{"compound": "amorphous HfO2 with 6.7 OH per nm²", "system": "reaction [I]* + Hf(NMe2)4 → NMe2* + [I]Hf(NMe2)3 (Hf(NMe2)4 = tetrakis(dimethylamido)hafnium) at a full inhibitor layer of iodoethane (bound by EtI → C2H5* + I*; 1.7 per nm²), 1.19 nm² cell, gas at 10 Pa", "method": "transition-state theory on rev-vdW-DF2//r2SCAN+rVV10", "remark": "not checked against measurements; crowded by its periodic images; from a constrained structure, not a true saddle; one patch of a glass that a learned potential made; other bonds change too; the adsorbed product is only the whole precursor, with a bridging ligand; the constraint may raise the top; with estimated vibrations", "log10 of the net rate per site in s⁻¹, ignoring competing reactions (150 °C)": -8.2, "log10 of the net rate per site in s⁻¹, ignoring competing reactions (250 °C)": -8.1, "log10 of the net rate per site in s⁻¹, ignoring competing reactions (350 °C)": -8.0}
{"compound": "a-SiO2 (4.1 OH/nm²)", "system": "reaction [C4H10O2Si]H* + HfCl4 → [C4H10O2Si]HfCl3* + HCl at a full inhibitor layer of butyltrihydroxysilane (bound by Si(nBu)(OH)3 + H* → SiC4H11O2* + H2O; 2.8 per nm²), less one molecule per cell,, 10 Pa gas pressure, 1.45 nm² cell", "method": "transition-state theory on r2SCAN+rVV10", "remark": "not checked against measurements; one patch of a glass that a learned potential made; the slab has a lower form; with estimated vibrations", "log10 of the net rate per site in s⁻¹, ignoring competing reactions (150 °C)": 3.9, "log10 of the net rate per site in s⁻¹, ignoring competing reactions (250 °C)": 4.1, "log10 of the net rate per site in s⁻¹, ignoring competing reactions (350 °C)": 4.1}
{"compound": "clean Cu(111)", "system": "reaction [CHO2]* + HfCp(NMe2)3 → NMe2* + [CHO2]Hf(C5H5)(NMe2)2* (HfCp(NMe2)3 = (cyclopentadienyl)tris(dimethylamido)hafnium) at a full inhibitor layer of HCOOH (bound by HCOOH → CHO2* + ½ H2; 6.7 per nm²), less one molecule per cell,, 10 Pa gas pressure, 1.48 nm² cell", "method": "transition-state theory on optB88-vdW//r2SCAN+rVV10", "remark": "not checked against measurements; an unconfirmed saddle; the product can fall back, so it assumes a further step that takes 1 s; with estimated vibrations", "log10 of the net rate per site in s⁻¹, ignoring competing reactions (150 °C)": 2.6, "log10 of the net rate per site in s⁻¹, ignoring competing reactions (250 °C)": -0.8, "log10 of the net rate per site in s⁻¹, ignoring competing reactions (350 °C)": -3.1}
{"compound": "amorphous Si3N4, surface groups: 4.3 NH2/nm² + 4.3 NH/nm²", "system": "reaction N-H* + HfCl4 → N-HfCl3* + HCl at a full inhibitor layer of butylamine (bound by BuNH2 → C4H11N*; 1.7 per nm²), less one molecule per cell,, 10 Pa gas pressure, 1.16 nm² cell", "method": "transition-state theory on HSE06-D3(BJ)//r2SCAN+rVV10", "remark": "not checked against measurements; from a constrained structure, not a true saddle; its edge-sharing tetrahedra may be unusually reactive; one patch of a glass that a learned potential made; the products lie above the transition state; the slab has a lower form; with estimated vibrations", "log10 of the net rate per site in s⁻¹, ignoring competing reactions (150 °C)": -4.3, "log10 of the net rate per site in s⁻¹, ignoring competing reactions (250 °C)": -0.3, "log10 of the net rate per site in s⁻¹, ignoring competing reactions (350 °C)": 2.4}
{"compound": "clean Mo(110)", "system": "reaction MoCl5 → MoCl4* + Cl* at a full inhibitor layer of bis(dimethylamino)dimethylsilane (bound by SiMe2(NMe2)2 → SiC6H17N2* + ½ H2; 2.0 per nm²), 10 Pa gas pressure, 1.54 nm² cell", "method": "transition-state theory on optB88-vdW//r2SCAN+rVV10", "remark": "not checked against measurements; from a constrained structure, not a true saddle; other bonds change too; the adsorbed precursor is ionized, so this holds only at about one per cell; the inhibitors move aside, over an unknown barrier; with estimated vibrations", "log10 of the net rate per site in s⁻¹, ignoring competing reactions (250 °C)": 4.1, "log10 of the net rate per site in s⁻¹, ignoring competing reactions (400 °C)": 4.1, "log10 of the net rate per site in s⁻¹, ignoring competing reactions (550 °C)": 4.0}
{"compound": "a-Al2O3 (7.2 OH/nm²)", "system": "reaction O-H* + Ru(PhEt)(Et-chd) → O-Ru(PhEt)(Et-chd·H)* (Ru(PhEt)(Et-chd) = (1-ethyl-1,4-cyclohexadiene)(ethylbenzene)ruthenium), 10 Pa gas pressure, 1.11 nm² cell", "method": "transition-state theory on r2SCAN+rVV10", "remark": "this method missed its lab check on sticking probabilities; a lower path may exist; crowded by its periodic images; one patch of a glass that a learned potential made; the product can fall back, so it assumes a further step that takes 1 s; the slab has a lower form", "log10 of the net rate per site in s⁻¹, ignoring competing reactions (150 °C)": -13.4, "log10 of the net rate per site in s⁻¹, ignoring competing reactions (250 °C)": -13.9, "log10 of the net rate per site in s⁻¹, ignoring competing reactions (350 °C)": -14.3, "log10 of the net rate per site in s⁻¹, ignoring competing reactions (450 °C)": -14.6}
{"compound": "bare Ru(0001)", "system": "reaction Hf(NMe2)4 → C8H23HfN4* + H* (by C-H scission; Hf(NMe2)4 = tetrakis(dimethylamido)hafnium) at a full inhibitor layer of hexanethiol (bound by HexSH → C6H13S* + ½ H2; 5.7 per nm²), less one molecule per cell,, 1.57 nm² cell, gas at 10 Pa", "method": "transition-state theory on r2SCAN+rVV10", "remark": "not checked against measurements; from a constrained structure, not a true saddle; the final products' energy is unknown; with estimated vibrations", "log10 of the net rate per site in s⁻¹, ignoring competing reactions (150 °C)": -41.6, "log10 of the net rate per site in s⁻¹, ignoring competing reactions (250 °C)": -34.9, "log10 of the net rate per site in s⁻¹, ignoring competing reactions (350 °C)": -30.4}
{"compound": "monoclinic ZrO2(-111), hydroxylated (4.5 bridging OH per nm²)", "system": "reaction Ru(EtCp)(NC4H4) → Ru(NC4H4)* + EtCp* (Ru(EtCp)(NC4H4) = (ethylcyclopentadienyl)(pyrrolyl)ruthenium), 10 Pa gas pressure, 1.33 nm² cell", "method": "transition-state theory on r2SCAN+rVV10", "remark": "this method missed its lab check on sticking probabilities; the product can fall back, so it assumes a further step that takes 1 s; with estimated vibrations", "log10 of the net rate per site in s⁻¹, ignoring competing reactions (150 °C)": -31.2, "log10 of the net rate per site in s⁻¹, ignoring competing reactions (250 °C)": -25.2, "log10 of the net rate per site in s⁻¹, ignoring competing reactions (350 °C)": -22.9, "log10 of the net rate per site in s⁻¹, ignoring competing reactions (450 °C)": -21.6}
{"compound": "clean W(110)", "system": "reaction [C4H7O]* + Ru(tmm)(CO)3 → [C4H7O]Ru(tmm)(CO)2* + CO (Ru(tmm)(CO)3 = tricarbonyl(trimethylenemethane)ruthenium) at a full inhibitor layer of butanal (bound by butanal → C4H7O* + ½ H2; 4.0 per nm²), 10 Pa gas pressure, 1.48 nm² cell", "method": "transition-state theory on optB88-vdW//r2SCAN+rVV10", "remark": "not checked against measurements; from a constrained structure, not a true saddle; the final products' energy is unknown; with estimated vibrations", "log10 of the net rate per site in s⁻¹, ignoring competing reactions (150 °C)": -32.5, "log10 of the net rate per site in s⁻¹, ignoring competing reactions (250 °C)": -27.0, "log10 of the net rate per site in s⁻¹, ignoring competing reactions (350 °C)": -23.1}
{"compound": "pristine (100) surface of TiN", "system": "reaction Ru(tmm)(CO)3 → Ru(tmm)(CO)2* + CO* (Ru(tmm)(CO)3 = tricarbonyl(trimethylenemethane)ruthenium) at a full inhibitor layer of butanal (bound by butanal → C4H7O* + ½ H2; 5.6 per nm²), 10 Pa gas pressure, 1.78 nm² cell", "method": "transition-state theory on rev-vdW-DF2//r2SCAN+rVV10", "remark": "not checked against measurements; a higher saddle may lie on the way; from a constrained structure, not a true saddle; its electronic state is in doubt; the inhibitors move aside, over an unknown barrier; the product can fall back, so it assumes a further step that takes 1 s; with estimated vibrations", "log10 of the net rate per site in s⁻¹, ignoring competing reactions (150 °C)": -29.4, "log10 of the net rate per site in s⁻¹, ignoring competing reactions (250 °C)": -24.4, "log10 of the net rate per site in s⁻¹, ignoring competing reactions (350 °C)": -22.2}